Computed values

We ran r2SCAN on Ir-vacancy-assisted migration of Ir-site Nb in Ir (path: the lowest for long-range travel) and found that its migration barrier is 2.62 eV.

When ZrCp(NMe2)3 adsorbed on amorphous Si3N4 with 4.3 NH2 and 4.3 NH per nm² (non-dissociative adsorption, θ = 0.86 nm⁻²) is calculated with RPBE-D3//r2SCAN+rVV10 (remark: not checked against measurements; partly dissociated, with a bond stretched by over 18%; one small patch, and a learned potential made the glass; the surface is metastable, as it has a lower form; a bond of the surface opens), the adsorption energy (negative if bound) is -1.67 eV.